Simulation summary

| compound | symmetry | system | theory | result |
|---|---|---|---|---|
| RuCuAl4 | P4/nmm | (001) plane strained biaxially by -1% | DFT (r2SCAN) | density of states N(E) averaged over approximately EF ± 0.4 eV 0.390 states/eV per atom; E_strain 1.970 meV per atom; average in-plane stress (tensile positive) -1.610 GPa |
| AgAuCd2As2 | R3m | same cell size and shape as AgAuCd2Sb2 | DFT-PBE | density of states N(E) averaged over approximately EF ± 0.2 eV 0.354 states/eV per atom |
| AlBAsSb | R3m | - | DFT (r2SCAN) | cell volume per atom 21 Å³/atom |
| ZrSiC2 | P3m1 | P3m1 ordering, 12% unlike pairs | DFT-PBEsol | calculated E_gap 0.5 eV |